Within r²SCAN+rVV10, the (110) surface of Hg3CdS4 (I-42m) (ending in Hg2S2 over HgCdS2 and, on the other side, ending in HgCdS2 over Hg2S2) is found to have a surface energy averaged over both terminations of 0.42 J/m² and a mean tensile surface stress averaged over in-plane directions of 0.2 N/m. Within r²SCAN, the (111) surface of Ti7SiN8 (Fm-3m) (ending in 2 N (out of 3 N) over Ti3Si and, on the other side, ending in N (out of 3 N) over N) is found to have a surface energy averaged over both terminations of 2.56 J/m² and a mean tensile surface stress averaged over in-plane directions of 0.8 N/m.